{"formula": "amorphous InGaZnO₄ generated with a cooling rate of 3 K/ps", "case": "In atom (bonded to 6 O; 3.88 Å from the defect) at interstitial H (charge -1; as a hydroxyl; nearest metals Ga at 2.4 Å, Zn at 2.6 Å, Ga at 2.6 Å, In at 2.7 Å and In at 2.9 Å)", "xc": "DFT-r2SCAN", "remark": "not checked against measurements; a learned potential made the glass; metals trap two of the electrons, and in HSE06 such forms are almost never as stable as charge +1; includes a lasting rearrangement of the glass; without the cell's charged background, about 0.2 eV higher per unit of positive charge; with the core hole its sign may differ", "initial-state indium 1s core-electron binding energy minus its mean value in the film without defects [eV]": -0.04, "In 1s binding energy shift in the initial-state approximation, relative to the same atom without the defect [eV]": 0.15}
{"formula": "Rh(211) with adsorbed CCHCHCCHCHC", "xc": "optB88-vdW//rev-vdW-DF2", "remark": "the same calculation in rev-vdW-DF2 missed its lab check", "energy of formation from CH₄(g) and H₂(g) [eV]": 6.10}
{"formula": "perovskite-type SrTiO₃ in which hafnium replaces 1 of the titanium atoms in 4 formula units", "case": "(001) film clamped to the lattice of SrMoO3, space group P1, pseudocubic axes a ≤ b", "xc": "r2SCAN+rVV10", "remark": "this method missed its lab check; for one orientation of the dopants; the cell is polar, so this may be a frozen ferroelectric's response; r2SCAN+rVV10 missed a lab check of how strain shifts anatase's soft mode; omits the quantum motion that keeps real SrTiO3 non-polar", "polar soft-mode frequency ωSM along a [1/cm]": 157, "frequency of the soft mode polarized along b [1/cm]": 157, "ω_soft (E ∥ c) [1/cm]": 168, "soft-mode fraction of the ionic dielectric constant along a": 0.19, "relative weight of the soft mode in the phonon part of the permittivity (E ∥ b)": 0.19, "ratio of the soft-mode dielectric strength to the ionic permittivity along c": 0.10}
{"formula": "amorphous Si₃N₄ film surface with NH₂ and NH site densities of 4.3 and 4.3 nm⁻², respectively", "case": "reaction Ru(tmm)(CO)3 → Ru(tmm)(CO)2* + CO (Ru(tmm)(CO)3 = tricarbonyl(trimethylenemethane)ruthenium) at a full inhibitor layer of trichloro(propyl)silane (bound by Si(nPr)Cl3 + H* → SiC3H7Cl2* + HCl; 2.6 per nm²), less one molecule per cell,, 1.16 nm² cell", "xc": "optB88-vdW//r2SCAN+rVV10", "remark": "not checked against measurements; an unconfirmed saddle; its edge-sharing tetrahedra may be unusually reactive; one patch of a glass that a learned potential made; the slab has a lower form", "transition-state energy relative to the separated reactants [eV]": 1.27, "activation barrier from the adsorbed state [eV]": 1.93, "transition-state destabilization by the inhibitor (positive if raised), inhibited minus uninhibited surface at their respective best sites [eV]": 0.56}
{"formula": "Ti single atom + 2 V_S (adjacent, both top layer) in free-standing 1H-WS₂ monolayer", "xc": "RPBE on r2SCAN+rVV10 geometries", "remark": "the same calculation in r2SCAN+rVV10 missed its lab check", "binding energy at the most stable site, relative to the free atom (positive = bound) [eV]": 4.63, "transition-state energy for penetration relative to the free atom [eV]": -0.45, "energy at the most stable site relative to an adatom on the pristine sheet [eV]": -3.09, "energy of the penetration transition state referenced to the adatom on the pristine sheet [eV]": 1.09}
{"formula": "(110) surface of niobium carrying 4.9 Cl per nm² on the terrace", "case": "etch step *NbO + *Cl → NbOCl(g) (the Nb is an adatom, and takes Cl from the terrace), 1.23 nm² cell", "xc": "rev-vdW-DF2//r2SCAN+rVV10", "remark": "not checked against measurements; the open-shell product is less sure; the saddle may be that of another motion", "max_(i<j) (Ej − Ei) along the reaction path, including desorption [eV]": 5.46}
{"formula": "amorphous SiO₂ with 4.1 OH/nm²", "case": "reaction O-H* + HfCp(OMe)3 → O-Hf(C5H5)(OMe)2* + MeOH (HfCp(OMe)3 = (cyclopentadienyl)trimethoxohafnium) at a full inhibitor layer of acetic acid (bound by AcOH + OH* → C2H3O2* + H2O; 3.4 per nm²), less one molecule per cell,, 1.45 nm² cell, gas at 10 Pa", "xc": "transition-state theory on HSE06-D3(BJ)//r2SCAN+rVV10", "remark": "not checked against measurements; one patch of a glass that a learned potential made; the slab has a lower form; with estimated vibrations", "Arrhenius activation energy for reaction from the adsorbed state (250 °C) [eV]": 0.40, "log10(k/s⁻¹) from the adsorbed state at 250 °C": 9.3, "log10 of the backward rate constant (s⁻¹) at 250 °C": 7.5, "log10 of the fraction of impinging molecules that react at 250 °C": -3.1}
{"formula": "VC", "sg": "Fm3̄m", "case": "H hopping between interstitial positions, no tunneling, under 1 bar of H2, as if the solution stayed dilute and no compound formed", "xc": "RPBE + harmonic transition-state theory on rescaled r2SCAN geometries and vibrations", "remark": "not checked against measurements; run without spin, though r2SCAN would give the crystal moments", "log₁₀ of the permeability Φ (atoms m⁻¹ s⁻¹) at 100 °C": -8.4, "log₁₀ of the permeability Φ (atoms m⁻¹ s⁻¹) at 400 °C": 4.1, "log₁₀ of the permeability Φ (atoms m⁻¹ s⁻¹) at 800 °C": 9.9}